| crystal | symmetry | case | method | remark | effective mass of electrons [mₑ] |
|---|---|---|---|---|---|
| K2AuCuSe2 | C2/m, No. 12 | biaxially strained by +1.5% in the (010) plane | PBEsol | - | 0.33 |
| CsRb3Gd4S8 | R-3m, No. 166 | - | HSE12 | - | 0.51 |
| AlAgMo2O8 | P-3m1, No. 164 | - | PBEsol | - | 1.86 |
| monoclinic ZrO2 | P21/c, No. 14 | - | mBJ | doubtful | 1.80 |
| CaPdO3 | P63/mmc | at 4 GPa | HSE06 | - | 0.84 |
| Ca6As3P | Cm, No. 8 | in the unit cell of Sr6As3P | r²SCAN | - | 0.21 |
| Sr2LaInTe4 | P2/m, No. 10 | - | mBEEF | - | 0.57 |
| Pb4SrTe5 | R-3m, No. 166 | biaxially strained by -0.8% in the (0001) plane | PBEsol | - | 0.15 |
| Mg3Zn3Se2Te4 | P3m1, No. 156 | - | TASK | - | 0.24 |
| InB2N3 | P63/m, No. 176 | pressure: 2 GPa | rVV10 | - | 0.29 |
| MgHgZnTe3 | Imm2, No. 44 | under +1.8% shear between [010] and [001] | HSE06 | - | 0.11 |
| C12H6Se6 | C2/c, No. 15 | - | r²SCAN+D3(BJ) | - | 1.99 |
| Ca2HgO3 | Immm, No. 71 | - | PBEsol | - | 0.31 |
| Cd5Be3S7Te | Cm, No. 8 | uniaxial strain ∥ [010]: -3% | PBEsol | - | 0.19 |
| WMo3Se8 | P-6m2, No. 187 | biaxially strained by -1% in the (0001) plane | r²SCAN+D3(BJ) | - | 0.55 |
| KLaI4 | P4/mmm, No. 123 | - | LDA+SOC | doubtful | 1.57 |